First-principles data

A C atom (in C3H9O3Si; bonded to 3 H and O; one of 3 alike) of the adsorbed product of the step O-H* + SiPh(OMe)3 → O-Si(OMe)3* + C6H6 on amorphous SiO2 with 4.1 OH groups/nm² (coverage 0.69 per nm²) was studied in PBEsol ΔSCF on r2SCAN+rVV10 geometries (remark: not checked against measurements; one small patch, and a learned potential made the glass; the surface is metastable, as it has a lower form; the product may have lower forms), where its C 1s XPS binding-energy shift relative to C bonded to 3 H and O in gas-phase PTMS (phenyltrimethoxysilane) equals 0.05 eV.
The O–La complex (O_i–La_Al) in α-aluminum(III) oxide in R-3c, rhombohedral (charge +2, spin 1, about C1 symmetry, nucleus: O with 3 Al at 1.88 to 2.01 Å and 1 O at 2.10 Å, with the most spin) was studied in PBEsol on HSE06 geometries, where its Fermi contact hyperfine coupling a_iso of ¹⁷O equals -17.2 MHz, its anisotropic part b of the ¹⁷O hyperfine interaction (A∥ = a_iso + 2b) equals -34.9 MHz, its nuclear quadrupole coupling constant of ¹⁷O equals -6.36 MHz and its N↑ − N↓ in the atom's Voronoi cell equals 0.435 electrons.
Within B3LYP-D4/C-PCM, the second transition state in the aqueous cleavage of the Si-O bond of Si(CH3)(OH)2-OSiH3 (a cluster model of a low-k organosilicate) by H2O2 (keeping its O-O bond) (3 further explicit waters, etchant at 1 mol/L, associative path; at this point: H transfer) is found to have a Si–O distance to the leaving group of 1.908 angstrom and an imaginary frequency magnitude of 559 cm^-1.
The C–C complex (C_N–C_B) in hexagonal boron nitride (at the measured lattice, charge +1, spin 1/2, about C2v symmetry, nucleus: N with 3 B at 1.43 to 1.46 Å, 4.28 Å from the atom with the most spin) was studied in r2SCAN on HSE06 geometries, where its ¹⁴N nuclear quadrupole coupling constant equals 0.29 MHz and its N↑ − N↓ in the atom's Voronoi cell equals 0.028 electrons.